First-principles data

r2SCAN predicts that YRu4Sn6 (I-42m) has a shear modulus μ of 62 GPa and a Young's modulus (Y) of 161 GPa.

PBE0 predicts that cubic perovskite RbHgF₃ has a computed band gap of 3.1 eV.

r²SCAN+rVV10 gives copper hydroxide fluoride (No. 4) a density of 4.62 g/cm3 and a cohesive energy E_c of 3.86 eV/atom.

PBE predicts that Rb₂AgCuF₆ (No. 225) has a mean atomic volume of 16 Å³/atom.